DFT results

| compound | symmetry | method | depth of Ce³⁺'s 5d level below the conduction band [eV] |
|---|---|---|---|
| tetragonal NaYSi<sub>2</sub>N<sub>4</sub> | No. 82 | PBEsol, at the excited state's structure | 0.87 |
| triclinic Ca<sub>2</sub>(PF<sub>6</sub>)<sub>2</sub>ClF | No. 2 | PBEsol, at the excited state's structure | 1.78 |